| Crystal | System | Functional | Remark | Mean bond length of OH bound to 3 cations (at the surface) [Å] | Mean Bader charge of OH bound to 3 cations (at the surface) [e] | Mean bond length of H2O bound to 1 cation (at the surface) [Å] | Mean Bader charge of H2O bound to 1 cation (at the surface) [e] |
|---|---|---|---|---|---|---|---|
| T-phase (P42/nmc) Hf0.5Zr0.5O2 (101) film with 8 layers of metal ions and vacuum on both sides | Miller indices referred to a 3.6 × 3.6 × 5.2 Å cell, alternating Hf and Zr planes, 4 H2O adsorbed per 45 Å² cell on each surface | r²SCAN+rVV10 | not checked against measurements | 2.35 | -0.71 | 2.42 | -0.02 |